crystal & space group & method & result \\
\hline
LaRu2Ga2B & P4/mmm, tetragonal & r2SCAN meta-GGA & atomic volume 16.5 Å3/atom \\
Ti2PtGa & P4/mmm, tetragonal & r2SCAN meta-GGA & ΔE_f -0.77 eV per atom \\
Y5P4Se & Immm & r2SCAN meta-GGA & calculated band gap 0.00 eV \\
Mo15Se19 & R-3c, rhombohedral & r2SCAN meta-GGA & unscreened intraband plasma energy 0.65 eV; lowest of the three principal unscreened plasma energies 0.51 eV; energy of the lowest plasmon mode 21.01 eV; fraction of incident sunlight absorbed by an opaque specimen 63 %; fraction of daylight transmitted by a 10-nm-thick film 37 %; width of the hyperbolic frequency range 0.00 eV \\
Li3(TeO3)(OH) & P21/m & r2SCAN+rVV10 & m_dh* 3.6 m₀; VB effective density of states at room temperature 1.7e+20 cm⁻³; VB1–VB2 splitting 0.44 eV \\
TaNb14In & P4/mmm, tetragonal & r2SCAN meta-GGA & CIELAB lightness L* 82; CIE 1976 a* coordinate 5; yellowness (b*) 7; metric chroma C*_ab 9 \\
Ba4Ti2IrO10 & Cmce & HSE06 hybrid DFT & magnitude of the largest Ir magnetic moment within atomic spheres 0.48 Bohr magnetons; magnitude of the largest O magnetic moment within atomic spheres 0.11 Bohr magnetons \\
Tl2CaP2O6 & R-3m, rhombohedral & r2SCAN meta-GGA & number of electrons in occupied 2p states per O atom 5.0; centroid of the occupied O 2p PDOS (E_VBM = 0) -3.05 eV \\